Computed values

- SiCl(CH₃)₃* → Si(CH₃)₃* + Cl* on Ni(111): harmonic transition-state theory on r²SCAN+rVV10//rev-vdW-DF2 (remark: the same calculation in rev-vdW-DF2 missed its lab check on barriers) log10 k_f(200 °C) in s⁻¹ 4.6, log10 k_f(300 °C) in s⁻¹ 5.9, log10 k_f(400 °C) in s⁻¹ 6.8, log10 of the reverse rate constant in s⁻¹ at 300 °C, per site at unit coverages -1.8, log10 of the reactive sticking probability at 300 °C -4.3
- OH-terminated amorphous SiO₂ (4.1 OH nm⁻²), Cl atom (in Cl2Si; bonded to Si; one of 2 alike) of reacted SiCl2 (inserted into a surface Si-O bond), coverage 0.69 × 10¹⁴ cm⁻²: r²SCAN ΔSCF on r²SCAN+rVV10 geometries (remark: its lab check passed, but had no case like this; one small patch, and a learned potential made the glass; the surface is metastable, as it has a lower form; other products may be lower) Cl 2p3/2 XPS binding energy referred to the vacuum level of the surface before adsorption and calibrated to a single measured peak 205.53 eV